First-principles data

* a free-standing (010) film of 6 cation layers cut from monoclinic (P21/c) Hf0.5Zr0.5O2, Hf and Zr in alternate planes, with 2 × (O replaced by NH) on each face per 27 Å² cell: r2SCAN on r2SCAN+rVV10 geometries (remark: not checked against measurements) surface energy σ (mean of both faces, relative to the crystal and free NH3 and H2O at 0 K) 2.79 J/m2, energy measured from bulk monoclinic (P21/c) and reservoirs of free NH3 and H2O at 0 K 771.3 meV per cation, formation energy per NH replacing one O of the pristine slab, using NH3 and producing H2O (negative if favorable) 1.100 eV
* freestanding HfO2 membrane with (100) faces and 5 cation layers, derived from the cubic Fm-3m polymorph, pristine surface, fixed symmetry: one-shot HSE06 on r2SCAN+rVV10 orbitals and geometries (remark: not checked against measurements; keeps its phase only while its symmetry is held) surface energy σ (mean of both faces) 1.77 J/m2, energy with respect to the bulk monoclinic (P21/c) phase 799.4 meV per cation